First-principles data

With DFT (PBEsol), we obtain for Fe2CeCaO6 [R32] a magnetic moment of 0.54 μB per atom.
Calculations on AlCoPtNi [Pmmm] (-2% uniaxial strain along [001]) with DFT (PBEsol) yield a magnetic moment of 0.41 μB per atom.
Calculations on NiPtCoFe3 [P4mm] ((001)-plane biaxial strain: +1%) with revPBE yield a magnetic moment of 1.83 μB per atom.
With DFT (r2SCAN), we obtain for VTiO4 [P-421m] (-3% axial strain in the [001] direction) a magnetic moment of 0.17 μB per atom.
With WC, we obtain for MnAuC2O6 [R-3] (P = 20 GPa) a magnetic moment of 0.20 μB per atom.
Calculations on MnMgTe2 [P-4m2] (+2.4% axial strain in the [001] direction) with r²SCANh yield a magnetic moment of 0.00 μB per atom.
Calculations on Co5Pd [P-6m2] (+2.4% biaxial strain in (11-20), no Poisson relaxation) with DFT-LDA yield a magnetic moment of 1.43 μB per atom.
Calculations on fcc cobalt (face-centered cubic starting structure) with DFT (PBEsol) yield a magnetic moment of 1.64 μB per atom. In the lab, it shows a saturation moment per atom of 1.7 μB (fcc, approximate value).
With DFT (PBE), we obtain for AuPd6Fe [P4/mmm] ((110)-plane biaxial strain: +1.5%) a magnetic moment of 0.61 μB per atom.
With optB88-vdW, we obtain for L10 MnPt ((110)-plane biaxial strain: +0.5%) (remark: not the ground state) a magnetic moment of 2.18 μB per atom.
Calculations on Mn3CoSi4 [R3] (-3% uniaxial strain along [0001]) with vdW-DF-cx yield a magnetic moment of 0.17 μB per atom.
With LAK, we obtain for MoWO4 [P21/c] (fixed WVO4 cell) a magnetic moment of 0.10 μB per atom.